Compound; Symmetry; System; Functional; net spin moment [Bohr magnetons per atom]
TiAg5; P4/mmm; on the lattice of HfAg5; PBEsol; 0.15
GdAuSTe; R-3m; -; r²SCAN+D3(BJ); 1.75